DFT-r2SCAN run on FeNiB(010) slab [Ima2], 5.0 Å film (remark: doubtful: it includes the strain energy of another functional's geometry) finished: surface energy = 2.92 J/m2